First-principles data

| crystal | symmetry | case | theory | remark | ΔE_sub [eV] |
|---|---|---|---|---|---|
| GaAlAs2 | P-4m2, no. 115 | Sn incorporated on the Al sublattice (Sn_Al), +2% (001) epitaxial strain, dopant fraction 1/8 | DFT-PBE | - | 1.6 |
| NbWS3Te | P3m1, no. 156 | Sb incorporated on the Te sublattice (Sb_Te), biaxially strained by +0.8% in the ordered crystal's own (0001) plane, 1 out of 4 | rev-vdW-DF2 | - | 1.1 |
| Hf3ReS8 | P-6m2, no. 187 | Sb incorporated on the Hf sublattice (Sb_Hf) (site 1 of 2), 1 out of 9 | PBE+D3(BJ) | - | 4.6 |
| Sn2GeSiO8 | Pmmm, no. 47 | Bi incorporated on the Sn sublattice (Bi_Sn) (site 2 of 2), 1 out of 8 | DFT-PBE | - | 3.1 |
| InAl4Sb5 | Cm, no. 8 | Ti incorporated on the Al sublattice (Ti_Al) (site 3 of 4), 1 out of 12 | DFT-PBE | doubtful: it includes the strain energy of another functional's geometry | 1.0 |
| SnCoO2 | R-3m, no. 166 | In incorporated on the Sn sublattice (In_Sn), 1 out of 7 | DFT-PBEsol | - | -0.3 |
| zinc-blende aluminium nitride | - | Ge incorporated on the Al sublattice (Ge_Al), 1 out of 27 | revPBE+D3 | doubtful: it includes the strain energy of another functional's geometry | 4.2 |
| GeSi11 | P3m1, no. 156 | N incorporated on the Ge sublattice (N_Ge), 1 out of 4 | DFT-PBE | doubtful: it includes the strain energy of another functional's geometry | 1.3 |